Task: estimate the r²SCAN result for a Zn atom (bonded to 4 O; 3.73 Å from the defect) at an O vacancy holding one H (charge +1; as H on metal; the missing O was bonded to 2 Ga and 1 Zn; nearest metals Ga at 1.7 Å, Zn at 1.8 Å, Ga at 3.0 Å, Zn at 3.5 Å and Zn at 3.5 Å) in non-crystalline Ga-Zn oxide of metal composition Ga:Zn = 1:5 (remark: such values missed their lab check; a learned potential made the glass; includes a lasting rearrangement of the glass).
Answer: C_Q (e²qQ/h) of ⁶⁷Zn -17.4 MHz and quadrupolar asymmetry 0.47

Q: What does r²SCAN give for a Zn atom (bonded to 4 O; 3.72 Å from the defect) at an O vacancy (charge 0; the missing O was bonded to 2 Ga and 2 Zn; nearest metals Ga at 1.5 Å, Zn at 1.8 Å, Zn at 1.9 Å, Ga at 2.4 Å and Zn at 3.5 Å) in InGaZnO4 (amorphous, quench rate = 3 K/ps) (remark: such values missed their lab check; a learned potential made the glass)?
A: The C_Q (e²qQ/h) of ⁶⁷Zn is 14.7 MHz and the quadrupolar asymmetry is 0.82.

Q: What does r²SCAN with semicore states give for a Zn atom (bonded to 4 O at 1.97 to 2.04 Å) in amorphous mixed oxide of indium, gallium and zinc in the atomic proportions 1:1:4 (melt-quench model no. 2, without defects) (remark: such values missed their lab check; a learned potential made the glass)?
A: The C_Q (e²qQ/h) of ⁶⁷Zn is 13.3 MHz.

Task: estimate the LAK on r²SCAN geometries result for a Zn atom (bonded to 4 O; 3.15 Å from the defect) at interstitial H (charge -1; as H on metal; nearest metals Zn at 1.7 Å, In at 1.9 Å, Zn at 2.8 Å, Zn at 2.9 Å and Zn at 3.2 Å) in amorphous mixed oxide of indium, gallium and zinc in the atomic proportions 1:3:6 (remark: such values missed their lab check; a learned potential made the glass; usually not the lowest form at this charge).
Answer: C_Q (e²qQ/h) of ⁶⁷Zn 27.7 MHz